When an O vacancy near the interface of monoclinic ZrO2(001) on amorphous SiO2 (1.9 Å into the amorphous SiO2 from interface 2, at a site bonded to 2 Si) is calculated with HISS (remark: one site in one model; a metastable level in HSE06; the same calculation in HSE06 missed its lab check), the E(+1/0) − Ev, m-ZrO2 is 1.70 eV.